Calculated properties

crystal & functional & remark & activation barrier from the adsorbed reactant [eV] \\
\hline
the reaction C2H5* → C2H4* + H* on Mo(111) & optB88-vdW//rev-vdW-DF2 & the same calculation in rev-vdW-DF2 missed its lab check & 0.50 \\
CH$_3$C(C)C(CH$_2$)O* dissociation to CH$_3$C(C)C(CH)O* + H* at the (0001) surface of ruthenium & RPBE//rev-vdW-DF2 & - & 0.77 \\